Computed values

1. RhSeF (P3m1, trigonal): r2SCAN and r2SCAN+rVV10 (remark: signs depend on the cell's orientation) ionic Pockels tensor component r51^ion -1.32 pm/V, ionic Pockels tensor component r22^ion -1.79 pm/V, ionic Pockels tensor component r13^ion -1.28 pm/V, ionic Pockels tensor component r33^ion -3.63 pm/V